WC-type vanadium mononitride (P-6m2) by DFT (r2SCAN) -> E_form -1.35 eV/atom; vs experiment: VN (Fm-3m): formation enthalpy = -217.2 kJ/mol (298 K)
As1 In1 O3 (R-3) by r2SCAN+rVV10 -> E_form -1.54 eV/atom
Ba2NiPtO6 (P-3) by r2SCAN+U -> E_form -1.84 eV/atom
Cu2 Ni9 Ru1 (P-3m1) by DFT (r2SCAN) -> E_form 0.06 eV/atom
Bi1 Li1 Na1 Sb1 Se4 (P2/m) by r2SCAN+rVV10 -> E_form -0.77 eV/atom
PbSnSe2 (P4mm) by vdW-DF3-opt2 -> E_form -0.51 eV/atom
S1 Se3 Zn4 (R3m) by DFT (r2SCAN) -> E_form -0.87 eV/atom
As4 Lu1 Ni3 Rh3 (P-6m2) by DFT (r2SCAN) -> E_form -0.61 eV/atom
Ca15 O32 Pd1 (I4/mmm) by DFT (r2SCAN) -> E_form -1.91 eV/atom
CsTiV2W8Si22N44 (Pm) by DFT (r2SCAN) -> E_form -1.13 eV/atom
CaLa3Co4Al8 (Cmcm) by DFT (r2SCAN) -> E_form -0.41 eV/atom
Cr4 La11 N20 Th1 (Cm) by DFT (r2SCAN) -> E_form -1.42 eV/atom